Calculated properties

[CCSD(T)//ωB97X-D3(BJ)] bond scission in a free (SiCl₃)₂O molecule to form SiCl₃O and SiCl₃, parent molecule: hexachlorodisiloxane (remark: not checked against measurements): dissociation energy at 0 K = 6.03 eV
[ωB97M-V//ωB97X-D3(BJ)] gas-phase dissociation BMe2(OPh) → BMe(OPh) + CH3 (remark: not checked against measurements): dissociation energy at 0 K = 4.53 eV